monoclinic zirconium(IV) oxide, C-Si pair (C_O–Si_Zr), charge +4, at a 3-fold site of O, C1 symmetry, local vibrational mode: the highest of 3, mainly a stretch of O-C / r2SCAN meta-GGA (remark: its lab check passed, but had no case like this) / harmonic wavenumber 1524 cm-1 / harmonic wavenumber (¹³C in place of ¹²C at the defect's C) 1487 cm-1 / harmonic wavenumber (¹⁸O in place of ¹⁶O at an O 1.26 Å from the defect's C) 1493 cm-1
alpha-Al2O3 (R-3c), C on O's site next to interstitial H, charge +1, C1 symmetry, local vibrational mode: the 2nd highest of 3, a bend or wag of H across its bond to C / RPBE at r²SCAN's lattice / harmonic wavenumber 1243 cm-1
clean Si(001)-2×1, band of the scissor of PH2 bonded to Si (one mode per cell) at the reacting site after the step PH3(g) → PH2* + H* (at the two atoms of one dimer (bare Si and bare Si)), 2.4 nm² cell / rev-vdW-DF2 (remark: the product may have lower forms) / harmonic wavenumber 1044 cm-1
amorphous SiO2 with 4.1 OH per nm², band of the O-H stretch of weakly hydrogen-bonded OH bonded to Si (one mode per cell) at the reacting site before the step O-H* + O-Hf(NEtMe)3* → (O)2Hf(NEtMe)2* + HNEtMe (earlier: Hf(NEtMe)4 binds at O-H and loses NEtMe as HNEtMe), 1.5 nm² cell / rev-vdW-DF2 (remark: such values missed their lab check in r2SCAN+rVV10; one small patch, and a learned potential made the glass) / harmonic wavenumber 3595 cm-1
bare (0001) surface of β-Si3N4, band of the C-H stretch of CH2 bonded to C and N (the highest in wavenumber of 3 such; 2 modes per cell) at the reacting site after the step Hf(NEtMe)4 → Hf(NEtMe)3* + NEtMe*, computational cell 1.5 nm² in area / DFT (PBEsol) (remark: such values missed their lab check in r2SCAN+rVV10; the product may have lower forms) / harmonic wavenumber (intensity-weighted mean) 2989 cm-1
gaseous BiCl3, name: bismuth trichloride / ωB97X-D3(BJ) / harmonic wavenumber (mode 1 of 6 in ascending order) 108 cm-1 / harmonic wavenumber (mode 2 of 6 in ascending order) 110 cm-1 / harmonic wavenumber (mode 3 of 6 in ascending order) 125 cm-1 / harmonic wavenumber (mode 4 of 6 in ascending order) 348 cm-1 / harmonic wavenumber (mode 5 of 6 in ascending order) 348 cm-1 / harmonic wavenumber (mode 6 of 6 in ascending order) 373 cm-1
4H-carborundum, P-O pair (P_Si–O_i), 4H polytype, charge +1, C1 symmetry, local vibrational mode: the highest of 3 found about its light atoms, an asymmetric C-O-Si stretch / HSE06 at r²SCAN's lattice (remark: the defect has a further local mode, which wasn't calculated) / harmonic wavenumber 1324 cm-1
gaseous ICl3⁺, doublet, rearranged, cation of: iodine trichloride / ωB97X-D3(BJ) / harmonic wavenumber (mode 2 of 6 in ascending order) 47 cm-1 / harmonic wavenumber (mode 3 of 6 in ascending order) 96 cm-1 / harmonic wavenumber (mode 4 of 6 in ascending order) 151 cm-1 / harmonic wavenumber (mode 5 of 6 in ascending order) 450 cm-1 / harmonic wavenumber (mode 6 of 6 in ascending order) 581 cm-1
hydroxylated monoclinic HfO2(-111), with 2.3 terminal OH and 2.3 bridging OH per nm², band of the bend of OH bonded to two Hf (mixed with the Hf-O stretch of OH bonded to two Hf; the 3rd highest in wavenumber of 3 such; one mode per cell) at the reacting site before the step O-HfCl3* + H2O → O-HfCl2(OH)* + HCl (earlier: HfCl4 binds at O-H and loses Cl as HCl), 1.3 nm² cell / DFT (PBEsol) (remark: such values missed their lab check in r2SCAN+rVV10) / harmonic wavenumber 469 cm-1
saturated AlN(10-10) with one Al–NH2 bond per topmost Al and one N–H bond per topmost N, band of the umbrella of CH3 bonded to N (mixed with the antisymmetric deformation of CH3 bonded to N; 6 modes per cell) at the reacting site after the step N-H* + Hf(NMe2)4 → N-Hf(NMe2)3* + HNMe2, computational cell 0.9 nm² in area / r²SCAN+rVV10 (remark: noisy force constants; the product may have lower forms) / harmonic wavenumber (intensity-weighted mean) 1433 cm-1 / harmonic wavenumber with D in place of H 1062 cm-1
gaseous TaOBr2⁻, singlet, anion of: dibromooxotantalum / ωB97X-D3(BJ) / harmonic wavenumber (mode 1 of 6 in ascending order) 56 cm-1 / harmonic wavenumber (mode 2 of 6 in ascending order) 83 cm-1 / harmonic wavenumber (mode 3 of 6 in ascending order) 180 cm-1 / harmonic wavenumber (mode 4 of 6 in ascending order) 205 cm-1 / harmonic wavenumber (mode 5 of 6 in ascending order) 274 cm-1 / harmonic wavenumber (mode 6 of 6 in ascending order) 987 cm-1